Calculated properties

Calculations on Ba4ZnO (Cmcm) with r2SCAN yield a density of 3.87 g/cm³, an energy above competing phases of 48 meV/atom, a cohesive energy of 3.03 eV/atom and a states at Fermi level of 0.53 per eV per atom.
With r2SCAN+rVV10, we obtain for La5Te7 (C2/m) a density of 6.02 g/cm³, an energy above competing phases of 42 meV/atom, a cohesive energy of 5.06 eV/atom and a states at Fermi level of 0.17 per eV per atom.
Calculations on Gd4Mo4O11 (Pbam) with r2SCAN yield a density of 8.02 g/cm³, an energy above competing phases of -43 meV/atom and a cohesive energy of 6.57 eV/atom.
Calculations on Sr2RuTaO6 (P2_1/c) with r2SCAN yield a density of 7.29 g/cm³, an energy above competing phases of 13 meV/atom and a cohesive energy of 6.24 eV/atom.